Crystal & Space group & Case & Method & Remark & Bulk modulus [GPa] \\
\hline
LaSiBi2 & P4/mmm & on the lattice of LaGeBi2 & r2SCAN meta-GGA & - & 56 \\
Mg4In3Sn intermetallic & P4/mmm & - & PET-OMat-S (machine-learned potential) & - & 42 \\
titanium niobium germanide (TiNb2Ge2) & P4/mbm & - & PET-OMat-S (machine-learned potential) & - & 165 \\
MnPt3Ni4 intermetallic & P4/mmm & - & DFT-LDA & not the ground state; doubtful: the cell isn't fully relaxed & 143 \\
MnCo4Pd4 intermetallic & I4/mmm & - & GGA-PBEsol & - & 191 \\
BaNiGe2 & Cmcm & on the lattice of CaNiGe2 & MACE-MPA-0 (machine-learned potential) & - & 130 \\
palladium platinum silicide (PdPtSi2) & P4mm & - & MACE-MPA-0 (machine-learned potential) & - & 176 \\
Cu2Mn2TeO6 & C2/m & - & PET-OMat-S (machine-learned potential) & not the ground state & 78 \\
Nb4Si2BC & P312 & - & MACE-MPA-0 (machine-learned potential) & - & 152 \\
ScNi2 & Fd-3m & - & GGA-PBEsol & - & 159 \\
La3Au3Bi2AsH3 & R3 & - & GGA-PBEsol & - & 76 \\
potassium scandium indium bromide (KScIn2Br6) & R3 & - & PET-OMat-S (machine-learned potential) & - & 12 \\
LaZrSbO6 & P312 & - & SevenNet-l3i5 (machine-learned potential) & - & 122 \\
CrRhNi6 intermetallic & Fmmm & - & MACE-MPA-0 (machine-learned potential) & - & 201 \\
Mg2TiAl intermetallic & P4/mmm & - & SG4 & - & 73 \\
strontium lanthanum zirconium oxide (SrLa2ZrO6) & R-3 & - & SevenNet-l3i5 (machine-learned potential) & - & 92 \\
Co2Cu3 intermetallic & R-3m & - & GGA-PBEsol & - & 193 \\
strontium lithium phosphide (SrLiP) & P63/mmc & - & MACE-MPA-0 (machine-learned potential) & - & 46 \\
Sc4CSeS2 & Cmme & - & PET-OMAD-S (machine-learned potential) & - & 105 \\
La2Mn2CSi2 & C2/m & - & PET-OMat-S (machine-learned potential) & - & 95 \\
Au5Al intermetallic & Pmmn & - & r2SCAN meta-GGA & - & 145 \\
Mg2PdAl & P63/mmc & - & GGA-PBEsol & - & 81 \\
Hf5CrCo4 intermetallic & P4/mmm & - & PET-OMat-S (machine-learned potential) & - & 142 \\
Ag2CdSnSe3Te & Ama2 & - & PET-OMat-S (machine-learned potential) & - & 40 \\
Cd2Mg2Se3Te & P3m1 & - & PET-MAD-S 1.6 (machine-learned potential) & - & 45 \\
beryllium cadmium mercury sulfide (BeCdHgS3) & Cm & - & r2SCAN meta-GGA & - & 69 \\
Ta2NbGa2 & P4/mbm & - & r2SCAN meta-GGA & - & 193 \\
copper gallium aluminum selenide (Cu2GaAlSe4) & Aem2 & - & PET-OMAD-S (machine-learned potential) & - & 66 \\
indium aluminum sulfide (InAlS2) & R-3m & - & optB88-vdW & - & 57 \\
RbLiCoSe2 & I-4m2 & - & SevenNet-0 (machine-learned potential) & not the ground state & 21 \\
mercury indium gallium telluride (HgInGa4Te8) & P-42m & - & PET-MAD-S 1.6 (machine-learned potential) & - & 29 \\
RbTlZn2Bi2 intermetallic & P-3m1 & - & r2SCAN meta-GGA & - & 25 \\